nitrogen on the oxygen site near the Al2O3/Al0.25Ga0.75N(0001) interface, 2.9 Å from the N-face Al0.25Ga0.75N (000-1) interface (interface 2) into the amorphous Al2O3, bonded to 3 Al; HSE06 (remark: one site in one model; a metastable level; not converged with the cell's size; its depth differs with its charge; this method missed its lab check; includes rebonding); position of the vertical +2 → +1 level above the top of the valence band of Al0.25Ga0.75N: 3.46 eV; structural relaxation energy after vertical charging, q = +2 to q = +1: 1.69 eV; position of the vertical +1 → +2 level above the top of the valence band of Al0.25Ga0.75N: -0.15 eV; structural relaxation energy after vertical charging, q = +1 to q = +2: 1.92 eV; mass-weighted displacement ΔQ between charge states +2 and +1: 7.6 amu^½ Å